DFT results

rhombohedral SnIn6 in R-3, No. 148, Cd incorporated on the Sn sublattice, 1 in 5 by DFT-PBEsol (remark: doubtful) → substitution energy 0.1 eV
monoclinic Ba2SrNBi in P2/m, No. 10, Sn incorporated on the Bi sublattice, 1 in 6 by r²SCAN+D3(BJ)-ATM (remark: doubtful) → substitution energy 1.3 eV